Compound & Space group & System & Method & Result \\
\hline
HfSiC2 & P63mc & pressurized to 5 GPa & DFT (PBEsol) & volume 12.7 Å3/atom \\
RhAl & P2/m & - & DFT (PBEsol) & bulk resistivity at room temperature 19.7 μΩ·cm \\
Zn3BeSe2Te2 & Pmm2 & pressurized to 1.5 GPa & HSE06 hybrid DFT & calculated band gap 2.44 eV \\
V3Al & P4/mmm & -1.6% biaxial strain in the (100) plane & HSE06 hybrid DFT & DOS within ~0.2 eV of EF 0.574 states/eV per atom; mean Fermi velocity ⟨vF⟩ 3.222 10⁵ m/s; strain energy per atom 7.087 meV per atom; mean biaxial stress (tension positive) -5.133 GPa \\